Simulation summary

- Sc₃SbTe₂ (#71), (100)-oriented surface: r2SCAN (remark: on the ScTe side of (100), next to Sc) dissociation barrier of adsorbed H₂ (r2SCAN) 0.01 eV, H₂ dissociation TS energy (r2SCAN) -0.22 eV, adsorption energy ΔE_ads of H₂ dissociated into neighboring fragments, calculated with r2SCAN -0.90 eV
- Ru5Rh7 (Cmmm): r2SCAN rigidity modulus 192 GPa, elastic modulus 477 GPa
- SrBi₂Te₄ (#166): the RPA on parting layers (on PBEsol's orbitals, with r²SCAN+rVV10's spacing and relaxation) RPA interlayer binding energy 17.1 meV Å⁻²
- Hf₂Ta₂NbC₅ (#160), point defect V_C×, carbon chemical potential at its upper limit: r2SCAN E_f 0.2 eV
- Mg5Pd3 (I4/mcm): r²SCAN+rVV10 E_f -0.5 eV/atom
- Ce₄AsS₃ (#139): r²SCAN+rVV10 E_f -2.2 eV/atom
- Sr₃Ga₄O₉ (#2): r2SCAN bulk modulus B_0 82 GPa
- Hf₂Sb₃Te (#8), (201̄)-oriented surface: r2SCAN (remark: on the Sb side of (20−1), C next to Hf, O to Hf and Sb) adsorption energy ΔE_ads of CO₂ dissociated into neighboring fragments, calculated with r2SCAN -1.13 eV